First-principles data

formula; case; theory; remark; net s spin on the atom (in its PAW sphere) [electrons]; net p spin on the atom (in its PAW sphere) [electrons]
a-InGaZnO₄ obtained at a quenching rate of 3 K ps⁻¹; "O atom (neighbours In at 2.29 Å (which has 6 O), Zn at 2.29 Å (4 O), In at 2.29 Å (5 O), In at 2.32 Å (5 O), In at 2.34 Å (6 O); 2.82 Å from the defect) at an O vacancy (charge +1; the missing O was bonded to 2 In and 1 Ga; nearest metals In at 2.0 Å, Ga at 2.0 Å, In at 2.1 Å, Ga at 3.3 Å and Zn at 3.5 Å)"; LAK on r2SCAN geometries; "a learned potential made the glass; it may ionize in a larger cell; this form is never the stable one in HSE06"; 0.011; 0.084